Computed values

Crystal & System & Theory & Remark & Result \\
\hline
a-In–Ga–Zn–O with cation ratio In:Ga:Zn = 1:3:6 & O atom (neighbours Zn at 1.90 Å (which has 5 O), Zn at 1.91 Å (4 O), Zn at 1.97 Å (4 O), Zn at 2.02 Å (4 O)), defect-free cell from quench 4, reconstructed into a lower-energy geometry, 1 eV spectral smearing, energy scale anchored to the experimental peak of ZnO & r²SCAN with a full core hole & not checked against measurements; a learned potential made the glass & X-ray absorption cross-section σ at O K-edge peak 1 of 3 1.07 Mb; cross section at the 2nd of 3 maxima in the O K-edge NEXAFS 1.13 Mb; oxygen K-edge X-ray absorption cross section at peak 3 of 3 0.48 Mb \\
reduced-density amorphous InGaZnO4 (ρ = 5.24 g cm⁻³) & O atom (neighbours Ga at 1.87 Å (which has 4 O), Ga at 1.89 Å (4 O), Zn at 1.96 Å (4 O)), no defects, quench #2, broadening = 1 eV, energy calibrated to expt. ZnO peak & r²SCAN with a full core hole & not checked against measurements; a learned potential made the glass & X-ray absorption cross-section σ at O K-edge peak 1 of 3 1.19 Mb; cross section at the 2nd of 3 maxima in the O K-edge NEXAFS 0.70 Mb; oxygen K-edge X-ray absorption cross section at peak 3 of 3 0.69 Mb \\
a-InZnO (In:Zn = 1:1) & mean spectrum of 8 random O atoms, no defects, quench #1, broadening = 1 eV, energy calibrated to expt. ZnO peak & r²SCAN with a full core hole & not checked against measurements; a learned potential made the glass & X-ray absorption cross-section σ at O K-edge peak 1 of 2 0.85 Mb; cross section at the 2nd of 2 maxima in the O K-edge NEXAFS 0.74 Mb \\
a-In–Ga–Zn–O with cation ratio In:Ga:Zn = 4:2:3 & O atom (neighbours Ga at 1.90 Å (which has 4 O), Ga at 1.99 Å (4 O), In at 2.19 Å (5 O), In at 2.54 Å (5 O); 2.11 Å from the defect) at an O vacancy (charge +2; the missing O was bonded to 3 In; nearest metals In at 2.3 Å, In at 2.4 Å, In at 2.7 Å, Ga at 3.0 Å and Zn at 3.1 Å), 1 eV broadening, energies calibrated against the measured ZnO peak & r²SCAN with a full core hole & not checked against measurements; a learned potential made the glass; includes a lasting rearrangement of the glass & X-ray absorption cross-section σ at O K-edge peak 1 of 4 0.82 Mb; cross section at the 2nd of 4 maxima in the O K-edge NEXAFS 0.84 Mb; oxygen K-edge X-ray absorption cross section at peak 3 of 4 0.99 Mb; O K-edge NEXAFS peak height (absolute cross section, 4th of 4 peaks) 0.41 Mb \\
a-In–Ga–Zn–O with cation ratio In:Ga:Zn = 1:1:2 & O atom (neighbours Ga at 1.84 Å (which has 4 O), Ga at 1.89 Å (5 O), Zn at 1.92 Å (5 O)), no defects, quench #2, broadening = 1 eV, energy calibrated to expt. ZnO peak & LAK with a full core hole on r²SCAN geometries & not checked against measurements; a learned potential made the glass & X-ray absorption cross-section σ at O K-edge peak 1 of 3 1.00 Mb; cross section at the 2nd of 3 maxima in the O K-edge NEXAFS 1.18 Mb; oxygen K-edge X-ray absorption cross section at peak 3 of 3 0.37 Mb \\
a-In–Ga–Zn–O with cation ratio In:Ga:Zn = 5:1:3 & O atom (neighbours Zn at 1.91 Å (which has 4 O), Zn at 2.00 Å (4 O), Zn at 2.03 Å (5 O), In at 2.12 Å (5 O)), no defects, quench #1, broadening = 1 eV, energy calibrated to expt. ZnO peak & LAK with a full core hole on r²SCAN geometries & not checked against measurements; a learned potential made the glass & X-ray absorption cross-section σ at O K-edge peak 1 of 2 1.00 Mb; cross section at the 2nd of 2 maxima in the O K-edge NEXAFS 0.49 Mb \\
amorphous In-Ga-Zn oxide (In:Ga:Zn = 1:2:1) & O atom (neighbours Ga at 1.85 Å (which has 4 O), Ga at 1.87 Å (4 O), Zn at 1.99 Å (3 O); 2.55 Å from the defect) at an O vacancy (charge 0; the missing O was bonded to 1 In, 2 Ga and 1 Zn; nearest metals In at 1.4 Å, Ga at 1.8 Å, Zn at 2.5 Å, Ga at 2.5 Å and Ga at 3.5 Å), 1 eV broadening, energy scale calibrated to ZnO's measured peak & r²SCAN with a full core hole & not checked against measurements; a learned potential made the glass & X-ray absorption cross-section σ at O K-edge peak 1 of 2 1.09 Mb; cross section at the 2nd of 2 maxima in the O K-edge NEXAFS 0.49 Mb \\
amorphous Ga2O3 & O atom (neighbours Ga at 1.83 Å (which has 4 O), Ga at 1.92 Å (5 O), Ga at 1.99 Å (3 O); 3.23 Å from the defect) at an O vacancy (charge 0; the missing O was bonded to 3 Ga; nearest metals Ga at 1.6 Å, Ga at 1.6 Å, Ga at 3.0 Å, Ga at 3.1 Å and Ga at 3.8 Å), 1 eV broadening, energies calibrated against the measured ZnO peak & r²SCAN with half a core hole & not checked against measurements; a learned potential made the glass & X-ray absorption cross-section σ at O K-edge peak 1 of 2 1.45 Mb; cross section at the 2nd of 2 maxima in the O K-edge NEXAFS 0.53 Mb \\
a-In–Ga–Zn–O with cation ratio In:Ga:Zn = 2:1:2 & O atom (neighbours Zn at 2.00 Å (which has 4 O), In at 2.09 Å (6 O), In at 2.10 Å (5 O)), no defects, quench #1, broadening = 1 eV, energy calibrated to expt. ZnO peak & r²SCAN with a full core hole & not checked against measurements; a learned potential made the glass & X-ray absorption cross-section σ at O K-edge peak 1 of 3 0.67 Mb; cross section at the 2nd of 3 maxima in the O K-edge NEXAFS 0.92 Mb; oxygen K-edge X-ray absorption cross section at peak 3 of 3 0.42 Mb \\
a-InGaO (In:Ga = 3:1) & O atom (of a hydroxyl; neighbours Ga at 2.12 Å (which has 5 O), In at 2.23 Å (5 O), In at 2.25 Å (5 O); H at 0.989 Å; 0.99 Å from the defect) at interstitial H (charge +1; as a hydroxyl; nearest metals In at 2.4 Å, Ga at 2.6 Å, In at 2.7 Å, In at 2.9 Å and Ga at 3.2 Å), 1 eV broadening, energies calibrated against the measured ZnO peak & r²SCAN with half a core hole & not checked against measurements; a learned potential made the glass & X-ray absorption cross-section σ at O K-edge peak 1 of 2 0.83 Mb; cross section at the 2nd of 2 maxima in the O K-edge NEXAFS 1.52 Mb \\
amorphous In-Ga-Zn oxide (In:Ga:Zn = 1:1:4) & O atom (neighbours Zn at 1.91 Å (which has 4 O), Zn at 1.93 Å (4 O), Zn at 2.02 Å (3 O), Zn at 2.14 Å (3 O); 2.83 Å from the defect) at an O vacancy (charge 0; the missing O was bonded to 4 Zn; nearest metals Zn at 1.7 Å, Zn at 1.9 Å, Zn at 1.9 Å, Zn at 3.0 Å and In at 3.4 Å), 1 eV broadening, energy scale calibrated to ZnO's measured peak & r²SCAN with half a core hole & not checked against measurements; a learned potential made the glass & X-ray absorption cross-section σ at O K-edge peak 1 of 2 1.28 Mb; cross section at the 2nd of 2 maxima in the O K-edge NEXAFS 0.58 Mb \\
a-In–Ga–Zn–O with cation ratio In:Ga:Zn = 3:1:2 & O atom (neighbours Zn at 2.01 Å (which has 4 O), In at 2.14 Å (5 O), In at 2.21 Å (6 O), In at 2.23 Å (5 O)), no defects, quench #4, broadening = 1 eV, energy calibrated to expt. ZnO peak & r²SCAN with a full core hole & not checked against measurements; a learned potential made the glass & X-ray absorption cross-section σ at O K-edge peak 1 of 3 0.89 Mb; cross section at the 2nd of 3 maxima in the O K-edge NEXAFS 0.74 Mb; oxygen K-edge X-ray absorption cross section at peak 3 of 3 0.57 Mb \\
a-In–Ga–Zn–O with cation ratio In:Ga:Zn = 2:1:1 & O atom (neighbours Ga at 1.97 Å (which has 4 O), In at 2.19 Å (5 O), In at 2.24 Å (6 O), In at 2.34 Å (6 O)), no defects, quench #2, broadening = 1 eV, energy calibrated to expt. ZnO peak & LAK with a full core hole on r²SCAN geometries & not checked against measurements; a learned potential made the glass & X-ray absorption cross-section σ at O K-edge peak 1 of 3 0.97 Mb; cross section at the 2nd of 3 maxima in the O K-edge NEXAFS 0.98 Mb; oxygen K-edge X-ray absorption cross section at peak 3 of 3 0.44 Mb \\
a-In–Ga–Zn–O with cation ratio In:Ga:Zn = 5:1:6 & O atom (neighbours Zn at 1.97 Å (which has 4 O), Zn at 2.06 Å (5 O), In at 2.09 Å (6 O)), no defects, quench #3, broadening = 1 eV, energy calibrated to expt. ZnO peak & LAK with a full core hole on r²SCAN geometries & not checked against measurements; a learned potential made the glass & X-ray absorption cross-section σ at O K-edge peak 1 of 5 0.86 Mb; cross section at the 2nd of 5 maxima in the O K-edge NEXAFS 0.94 Mb; oxygen K-edge X-ray absorption cross section at peak 3 of 5 0.63 Mb; O K-edge NEXAFS peak height (absolute cross section, 4th of 5 peaks) 0.43 Mb; O K-edge NEXAFS peak height (absolute cross section, 5th of 5 peaks) 0.37 Mb \\
a-InGaO (In:Ga = 1:1) & O atom (neighbours Ga at 1.81 Å (which has 4 O), Ga at 1.83 Å (4 O), In at 2.19 Å (6 O); 1.63 Å from the defect) at an O vacancy (charge +2; the missing O was bonded to 1 In and 3 Ga; nearest metals In at 2.0 Å, Ga at 2.3 Å, Ga at 2.5 Å, Ga at 2.6 Å and Ga at 2.9 Å), 1 eV broadening, energies calibrated against the measured ZnO peak & r²SCAN with a full core hole & not checked against measurements; a learned potential made the glass & X-ray absorption cross-section σ at O K-edge peak 1 of 6 0.96 Mb; cross section at the 2nd of 6 maxima in the O K-edge NEXAFS 0.90 Mb; oxygen K-edge X-ray absorption cross section at peak 3 of 6 0.82 Mb; O K-edge NEXAFS peak height (absolute cross section, 4th of 6 peaks) 0.56 Mb; O K-edge NEXAFS peak height (absolute cross section, 5th of 6 peaks) 0.52 Mb; O K-edge NEXAFS peak height (absolute cross section, 6th of 6 peaks) 0.53 Mb \\
a-In–Ga–Zn–O with cation ratio In:Ga:Zn = 3:1:1 & O atom (neighbours Ga at 1.83 Å (which has 4 O), Zn at 1.86 Å (4 O), In at 2.04 Å (5 O); 3.11 Å from the defect) at an O vacancy (charge 0; the missing O was bonded to 1 In and 3 Zn; nearest metals In at 1.2 Å, Zn at 2.0 Å, Zn at 2.4 Å, Zn at 2.8 Å and Zn at 3.3 Å), 1 eV broadening, energies calibrated against the measured ZnO peak & LAK with a full core hole on r²SCAN geometries & not checked against measurements; a learned potential made the glass & height of the only peak in the O K-edge absorption cross-section 1.28 Mb \\